AFQMC gives GaAs (gallium monoarsenide) a compression modulus of 83 GPa. In experiments on it, the bulk modulus is 75.5 GPa.

DFT-PBEsol predicts that La4Sc2O9 [P-3m1] has an average volume per atom of 14.3 Å³ per atom.

DFT-HSE06 gives InBSb2 [P-4m2, no. 115] an average volume per atom of 25.5 Å³ per atom.

DFT-PBEsol gives Zr4CN3 [P-3m1, no. 164] a D(E) averaged from about 0.2 eV below to about 0.2 eV above EF of 0.269 states/eV per atom, a polycrystalline shear modulus in the Voigt-Reuss-Hill approximation of 155.2 GPa, a modulus of elasticity (Hill average) of 386.5 GPa, an elastic stiffness constant C11 of 481.5 GPa, an elastic stiffness constant C12 of 152.7 GPa and an elastic stiffness constant C13 of 116.0 GPa.